{"formula": "TaRu₃Ge₂", "sg": "P4/mmm, tetragonal", "case": "(110) surface, 8.5 Å thin film", "xc": "HSE12", "computed band gap [eV]": 0.00}
{"formula": "BaAg₂Sb₂", "sg": "P4/nmm, tetragonal", "case": "(110) surface, 4.8 Å thin film", "xc": "r²SCAN", "workfunction [eV]": 3.90}
{"formula": "UPdSn", "sg": "P6₃/mmc, hexagonal", "case": "neutral V_Sn defect, cell size N_atoms = 36", "xc": "GGA-PBEsol", "mean outward relaxation of the nearest neighbours around the defect [Å]": -0.084, "largest displacement magnitude among host-lattice atoms [Å]": 0.164}
{"formula": "Cs₂FeF₆", "sg": "P3̄m1, trigonal", "case": "(112̄0) surface, 12.2 Å thin film", "xc": "GGA-PBEsol", "valence band maximum below the vacuum level [eV]": 5.54}
{"formula": "Ba₂Pd₆SiP", "sg": "R3̄m, rhombohedral", "xc": "LDA", "mean density of states in a window of roughly ±0.4 eV centred on EF [states/eV per atom]": 0.362}
{"formula": "CaMgSc4O8", "sg": "R3m", "case": "neutral Sc vacancy (6-fold site), 28-atom cell, from the pure elements", "xc": "r²SCAN", "formation energy E_f [eV]": 13.24}
{"formula": "Cu₂AlBS₄", "sg": "C2, monoclinic", "xc": "B3PW91", "50th-percentile optical transition energy [eV]": 8.028}
{"formula": "W2SSeTe2", "sg": "P3m1", "case": "neutral W vacancy (next to 3 S and 3 Se), 24-atom cell", "xc": "rev-vdW-DF2", "remark": "doubtful: the moment doesn't fit the electron count, so bands are partly filled on this k-mesh", "total magnetic moment per cell [μ_B]": 0.527, "highest spin moment of any atom [μ_B]": 0.052}
{"formula": "RbCdInCl₆", "sg": "P312, trigonal", "case": "(112̄0) surface, 10.0 Å thin film", "xc": "HISS", "remark": "doubtful: it includes the strain energy of another functional's geometry", "surface energy [J/m2]": 0.17}
{"formula": "Li2PtH6", "sg": "Fm-3m", "case": "Ga substituting for Pt, 1 in 8", "xc": "r²SCAN+D3(BJ)", "substitution energy [eV]": 5.08}
{"formula": "Ta₂Si", "sg": "Pnma, orthorhombic", "case": "(100) surface, 16.8 Å thin film", "xc": "HSE", "computed band gap [eV]": 0.00, "experiment": "bulk Ta2Si (I4/mcm): band gap = 0 eV (metallic, no gap)"}
{"formula": "BaGaAl", "sg": "P6̄m2, hexagonal", "case": "(112̄0) surface, 4.4 Å thin film", "xc": "vdW-DF-C09", "conduction band minimum below the vacuum level [eV]": 2.39}
{"formula": "RbAgHgSe₂", "sg": "C2/m, monoclinic", "case": "Ni_Ag defect, site fraction 1/6", "xc": "r²SCAN", "length of lattice vector a [Å]": 13.95, "lattice parameter b [Å]": 4.386, "cell parameter along the c axis [Å]": 10.05, "mean dopant–neighbour distance over the 6 closest atoms [Å]": 2.701, "lattice volume change on a per-atom basis [%]": -1.550}
{"formula": "La₂NiGa₆", "sg": "Fm3̄m, cubic", "case": "(110) surface, 6.2 Å thin film", "xc": "HSE", "mean density of states in a window of roughly ±0.2 eV centred on EF [states/eV per atom]": 0.466}
{"formula": "Nb2Mn3Ir", "sg": "P63/mmc", "xc": "r²SCAN", "length of lattice vector a [Å]": 4.785, "cell parameter along the c axis [Å]": 8.224}
{"formula": "MoSi2-type Au₂Al", "case": "Pd_Al defect, site fraction 1/9", "xc": "AM05", "mean density of states in a window of roughly ±0.4 eV centred on EF [states/eV per atom]": 0.277}
{"formula": "TeO₂", "sg": "Ima2, orthorhombic", "xc": "MS1", "enthalpy of formation [eV per atom]": -1.06, "experiment": "TeO2 (P41212): formation enthalpy = -77.3 kcal/mol (298 K)"}
{"formula": "Nb2Ru2Au", "sg": "P4/mbm", "case": "Pt substituting for Au, 1 in 6", "xc": "HSE", "substitution energy [eV]": -0.74}
{"formula": "InGa₇P₅As₃", "sg": "Cm, monoclinic", "case": "Ge_Ga defect (site 6 of 7), 14.3% Ge doping", "xc": "r²SCAN", "remark": "doubtful", "length of lattice vector a [Å]": 25.70, "lattice parameter b [Å]": 4.027, "cell parameter along the c axis [Å]": 6.868}
{"formula": "Y₂Pt₂Bi", "sg": "P4/mbm, tetragonal", "case": "(100) surface, 15.8 Å thin film", "xc": "HSE", "remark": "doubtful: it includes the strain energy of another functional's geometry", "surface energy [J/m2]": 1.22}
{"formula": "CrMn₂Al", "sg": "P4/mmm, tetragonal", "case": "(110) surface, 4.0 Å thin film", "xc": "PBEsol+DMFT", "computed band gap [eV]": 0.00}
{"formula": "SiO₂", "sg": "Cc, monoclinic", "xc": "revPBE0", "computed largest gap near EF [eV]": 8.385, "computed energy gap between occupied and unoccupied states [eV]": 8.385, "experiment": "SiO2 (amorphous, fused silica): band gap = 9.0 eV (298 K)"}
{"formula": "W4MoS10", "sg": "R3m", "case": "neutral W vacancy (site 4 of 4), 45-atom cell, from the pure elements", "xc": "optB88-vdW", "remark": "doubtful: it includes the strain energy of another functional's geometry", "formation energy E_f [eV]": 5.70}
{"formula": "La₃NiSn", "sg": "P6₃/mmc, hexagonal", "xc": "BEEF-vdW", "mean density of states in a window of roughly ±0.4 eV centred on EF [states/eV per atom]": 1.171}